Calculated properties

formula & case & functional & remark & energy of the transition state relative to the neutral dangling bond alone, H2 in the gas and a hole at the valence edge of Si0.75Ge0.25 [eV] & energy of the final state relative to the neutral dangling bond alone, H2 in the gas and a hole at the valence edge of Si0.75Ge0.25 [eV] \\
\hline
germanium dangling bond with three silicon neighbors near the interface between SiO$_2$ and relaxed Si$_{0.75}$Ge$_{0.25}$(001) & 0.5 Å into the Si0.75Ge0.25 from interface 2, total charge +1, reaction: Ge-H + H in a bond of the channel → bare Ge + H2 & HSE06 & one path at one site in one model; may include a change elsewhere in the stack; this method missed its lab check & 0.97 & 0.30 \\